Calculated properties

Within SevenNet-0+D3(BJ) (machine-learned potential), orthorhombic La4Te3SeCl4 (Fmm2, No. 42) (remark: doubtful: the cell and its end members may not have kept one structure) is found to have an alloy formation enthalpy from the Pmmn parent compounds LaSeCl and LaTeCl of 15.07 meV atom⁻¹.